| Formula | Symmetry | System | Method | Remark | Result |
|---|---|---|---|---|---|
| Ag2 Au5 Cu1 | I4/mmm | - | EAM (force field) | without LO-TO splitting | highest Γ-point phonon frequency 165 cm^-1 |
| Hf2 Se8 Sn1 Zr1 | P3m1 | Br at the Se position (Br(Se)) (site 3 of 8), site fraction 1/24 | r2SCAN+D3(BJ) | doubtful: the moment doesn't fit the electron count, so bands are partly filled on this k-mesh | net magnetic moment of the simulation cell (spin only) 0.565 Bohr magnetons; maximum site-projected spin moment 0.082 Bohr magnetons |